1. amorphous In-Ga-Zn-O (In:Ga:Zn = 2:3:1), O atom (bonded to 1 In, 1 Ga and 1 Zn at 1.84 to 2.09 Å), no defects, quench #7: r2SCAN meta-GGA (remark: such values missed their lab check; a learned potential made the glass) oxygen-17 quadrupolar coupling C_Q 4.44 MHz, quadrupolar asymmetry parameter η_Q 0.47
2. In-Zn-O in the amorphous phase (In:Zn at. ratio 1:3), O atom (bonded to 2 In and 2 Zn; 2.63 Å from the defect) at an O vacancy (charge 0; the missing O was bonded to 1 In and 3 Zn; nearest metals Zn at 1.5 Å, Zn at 1.5 Å, In at 2.1 Å, Zn at 2.5 Å and Zn at 3.0 Å): LAK on r2SCAN geometries (remark: such values missed their lab check; a learned potential made the glass; it may ionize in a larger cell) oxygen-17 quadrupolar coupling C_Q 3.52 MHz
3. In-Ga-O in the amorphous phase (In:Ga at. ratio 1:1), O atom (bonded to 1 In and 2 Ga; 3.39 Å from the defect) at an O vacancy (charge +2; the missing O was bonded to 2 In and 1 Ga; nearest metals In at 2.3 Å, In at 2.4 Å, Ga at 3.3 Å, In at 3.4 Å and In at 3.6 Å): HSE06 on r2SCAN geometries (remark: such values missed their lab check; a learned potential made the glass) oxygen-17 quadrupolar coupling C_Q 6.53 MHz
4. amorphous In-Ga-Zn oxide (In:Ga:Zn = 1:1:4), O atom (bonded to 2 In and 2 Zn at 2.04 to 2.22 Å), defect-free, quenched sample 5: r2SCAN meta-GGA (remark: such values missed their lab check; a learned potential made the glass) oxygen-17 quadrupolar coupling C_Q -2.73 MHz, quadrupolar asymmetry parameter η_Q 0.32
5. amorphous In-Ga-Zn-O (In:Ga:Zn = 10:1:1), O atom (bonded to 4 In at 2.05 to 2.29 Å), no defects, quench #6: HSE06 on r2SCAN geometries (remark: such values missed their lab check; a learned potential made the glass) oxygen-17 quadrupolar coupling C_Q 1.67 MHz
6. amorphous In-Ga-Zn-O (In:Ga:Zn = 1:3:2), O atom (bonded to 2 Ga and 1 Zn; 2.82 Å from the defect) at interstitial H (charge -1; as H on metal; nearest metals Ga at 1.8 Å, Zn at 1.8 Å, Zn at 2.8 Å, In at 2.9 Å and Ga at 3.1 Å): HSE06 on r2SCAN geometries (remark: such values missed their lab check; a learned potential made the glass; usually not the lowest form at this charge) oxygen-17 quadrupolar coupling C_Q 4.67 MHz
7. In-Zn-O in the amorphous phase (In:Zn at. ratio 1:5), O atom (bonded to 4 Zn; 3.41 Å from the defect) (the lower in coupling of 2 such) at interstitial H (charge +1; as a hydroxyl; nearest metals Zn at 2.2 Å, Zn at 2.4 Å, Zn at 2.6 Å, Zn at 2.7 Å and In at 2.8 Å): LAK on r2SCAN geometries (remark: such values missed their lab check; a learned potential made the glass) oxygen-17 quadrupolar coupling C_Q -0.97 MHz
8. In-Ga-O in the amorphous phase (In:Ga at. ratio 1:2), O atom (bonded to 1 In and 2 Ga at 1.89 to 2.09 Å), no defects, quench #5: HSE06 on r2SCAN geometries (remark: such values missed their lab check; a learned potential made the glass) oxygen-17 quadrupolar coupling C_Q 4.71 MHz
9. amorphous In-Ga-Zn-O (In:Ga:Zn = 1:1:2), O atom (bonded to 1 In, 1 Ga and 1 Zn at 1.80 to 2.12 Å), no defects, quench #7: HSE06 on r2SCAN geometries (remark: such values missed their lab check; a learned potential made the glass) oxygen-17 quadrupolar coupling C_Q 5.34 MHz
10. low-density amorphous structure of InGaZnO4 at 4.75 grams per cubic centimetre, O atom (bonded to 2 In and 1 Zn; 3.82 Å from the defect) at interstitial H (charge -1; as a hydroxyl; nearest metals In at 2.5 Å, Zn at 2.7 Å, Zn at 2.7 Å, In at 3.6 Å and Ga at 3.6 Å): HSE06 on r2SCAN geometries (remark: such values missed their lab check; a learned potential made the glass; metals trap two of the electrons, and in HSE06 such forms are almost never as stable as charge +1) oxygen-17 quadrupolar coupling C_Q 4.59 MHz
11. amorphous In-Ga-Zn oxide (In:Ga:Zn = 2:1:2), O atom (bonded to 1 In and 3 Zn; 2.78 Å from the defect) at an O vacancy holding one H (charge +1; as H on metal; the missing O was bonded to 1 Ga and 3 Zn; nearest metals Zn at 2.0 Å, Zn at 2.2 Å, Ga at 2.3 Å, Zn at 2.7 Å and Zn at 3.3 Å): LAK on r2SCAN geometries (remark: such values missed their lab check; a learned potential made the glass; the sign means little, as η is near 1) oxygen-17 quadrupolar coupling C_Q -2.73 MHz
12. amorphous In-Zn oxide (In:Zn = 5:1), O atom (bonded to 4 In at 2.15 to 2.32 Å), defect-free, quenched sample 6: r2SCAN meta-GGA (remark: such values missed their lab check; a learned potential made the glass) oxygen-17 quadrupolar coupling C_Q 1.79 MHz, quadrupolar asymmetry parameter η_Q 0.57
13. In-Ga-O in the amorphous phase (In:Ga at. ratio 2:1), O atom (bonded to 3 In and 1 Ga; 2.65 Å from the defect) at interstitial H (charge +1; as a hydroxyl; nearest metals In at 2.5 Å, In at 2.5 Å, In at 2.8 Å, In at 3.0 Å and In at 3.1 Å): LAK on r2SCAN geometries (remark: such values missed their lab check; a learned potential made the glass) oxygen-17 quadrupolar coupling C_Q 2.33 MHz
14. In2O3 with an amorphous structure, O atom (neighbours In at 2.07 Å (which has 5 O), In at 2.12 Å (6 O), In at 2.15 Å (6 O); 2.21 Å from the defect) at an O vacancy (charge +2; the missing O was bonded to 3 In; nearest metals In at 2.0 Å, In at 2.1 Å, In at 2.2 Å, In at 3.4 Å and In at 3.6 Å): HSE06 on r2SCAN geometries (remark: such values missed their lab check; a learned potential made the glass) oxygen-17 quadrupolar coupling C_Q 5.57 MHz, quadrupolar asymmetry parameter η_Q 0.46
15. In-Zn-O in the amorphous phase (In:Zn at. ratio 1:2), O atom (bonded to 4 Zn; to 1 In and 4 Zn without the defect; 3.77 Å from the defect) at an O vacancy holding two H (charge 0; as two H on metals; the missing O was bonded to 1 In and 3 Zn; nearest metals Zn at 1.9 Å, Zn at 2.0 Å, In at 2.1 Å, Zn at 2.7 Å and Zn at 2.9 Å): r2SCAN meta-GGA (remark: such values missed their lab check; a learned potential made the glass) oxygen-17 quadrupolar coupling C_Q 2.96 MHz, quadrupolar asymmetry parameter η_Q 0.61
16. amorphous In-Ga-Zn-O (In:Ga:Zn = 4:1:1), O atom (bonded to 3 In and 1 Ga; 3.10 Å from the defect) at an O vacancy holding two H (charge +2; as one H on metal and a hydroxyl; the missing O was bonded to 3 In and 1 Zn; nearest metals In at 2.1 Å, In at 2.3 Å, Zn at 2.3 Å, In at 2.6 Å and Ga at 3.3 Å): LAK on r2SCAN geometries (remark: such values missed their lab check; a learned potential made the glass) oxygen-17 quadrupolar coupling C_Q 2.72 MHz